RPBE//rev-vdW-DF2 predicts that CH3OH* dissociation into CH2OH* + H* on the Mo(110) surface at an acac coverage of 2.3 nm⁻² (1.75 nm² cell, acac: acetylacetonate) (remark: the layer has a lower arrangement that the search missed; the barrier may be too high, as the path starts above the reactants' lowest state; the clean surface's cell may differ in width) has a change in transition-state energy from the clean surface, with both energies relative to the gas of 0.66 eV.